Calculated properties

| formula | space group | system | method | remark | ionization potential [eV] |
|---|---|---|---|---|---|
| Hf₂PtS₃Se₃ | - | two-dimensional structure | TM | - | 5.8 |
| SrNiF₄ | - | (010)-oriented film, thickness t ≈ 7 Å (ordered-cell indices), Br substitution at the outermost F sites | vdW-DF-cx | - | 6.4 |
| cubic RaF₂ (1 1 0) surface | Fm3̄m | thickness t = 4.5 Å | TASK | - | 6.8 |
| trigonal MgZn₃SSe₃ (112̄0) surface | P3m1 | thickness t = 4.0 Å | hybrid DFT (HSE06) | - | 6.9 |
| rhombohedral Rb₂O (112̄0) surface | R3̄m | thickness t = 4.2 Å | hybrid DFT (HSE06) | doubtful: the cells may differ in a second way, such as a distortion that only some of them made, so their differences needn't come from the stated change | 2.3 |
| trigonal InAlPSb (112̄0) surface | P3m1 | thickness t = 10.6 Å | mBEEF | - | 5.1 |
| rhombohedral CdHg₂Zn₂Se₅ (112̄0) surface | R3m | thickness t = 8.4 Å | DFT (r2SCAN) | - | 5.8 |
| tetragonal ordered MgSe₀.₈Te₀.₂ (1 0 0) surface | I4̄m2 | thickness t = 4.3 Å | WC | - | 5.7 |
| monoclinic ScBiS₃ (1 0 0) surface | P2₁/m | thickness t = 18.3 Å | hybrid DFT (HSE06) | - | 7.2 |
| Ag2Cu2TeO6 | - | (010) film, about 9 Å thick (on the ordered crystal's own axes), with Zn for the outermost Cu | DFT (PBEsol) | - | 4.7 |
| SrThBr₆ | - | two-dimensional structure | DFT (r2SCAN) | - | 7.0 |
| orthorhombic Sr₃GeO (0 0 1) surface | Pnma | thickness t = 7.1 Å | DFT (r2SCAN) | - | 2.0 |
| SrRuOsO6 | P312 | (11-20) surface, 5.3 Å film | hybrid DFT (HSE06) | - | 5.0 |
| rhombohedral Pt₃TeS₄Se | R3 | two-dimensional structure, 1-layer-thick film | rMS-RPBEl | doubtful | 5.4 |
| K2PdS2 | Cmc21 | (010) surface, 11.5 Å film | DFT (r2SCAN) | - | 3.2 |
| monoclinic SrLaAgSe₃ (1 0 0) surface | P2₁/m | thickness t = 22.9 Å | HISS+SOC | - | 5.9 |